First-principles data

We ran LAK on r2SCAN geometries on rutile GeO2 (P42/mnm) with Ta on 2.08% of the Ge sites (7.5×10²⁰ cm⁻³) (periodic array of neutral dopants, at the undoped r2SCAN lattice, no spin-orbit coupling) (remark: not checked against measurements; dopant states pin the Fermi level, so the carrier count is an estimate) and found that its mean energy of the 2nd-lowest spin-majority Ta d-like level in the CB above the VB edge is 4.86 eV, its onset of the second-lowest majority-spin Ta d-derived conduction-band level above the VBM is 4.81 eV, its top of the second-lowest spin-majority Ta d sub-band lying in the conduction band relative to the valence band maximum is 4.91 eV, its filling of the second-lowest majority-spin Ta d level in the conduction band is 0.0 % and its Ta site projection of the second-lowest spin-majority Ta d-derived conduction-band state is 61 %.